First-principles data

Formula, Case, Method, Remark, Result
"NiSi(010) surface step Si2Cl6(ad) → SiCl2SiCl3(ad) + Cl(ad) (Ni/Si-terminated, cell edges b < a < c)", -, RPBE//rev-vdW-DF2, not checked against measurements, "energy change of the surface reaction, each species adsorbed on its own -0.75 eV"
hydroxylated monoclinic ZrO2(-111) with 4.5 bridging OH/nm², "reaction O-H* + O-ZrBr3* → (O)2ZrBr2* + HBr (later ligand exchange; following O-H* + ZrBr4 → O-ZrBr3* + HBr; the grafted Zr is bonded to two O and one OH of the surface), surface cell area 1.33 nm²", r²SCAN+rVV10, not checked against measurements; may be largely strain; the initial surface has a lower form, energy of reaction to the separated products 1.97 eV; reaction energy with products still adsorbed 1.40 eV